Computed values

1. Al3CTa5 (P6_3/mcm), neutral vacancy on the aluminum sublattice (VAl), under aluminum-rich conditions: r2SCAN meta-GGA formation energy E_f 2.62 eV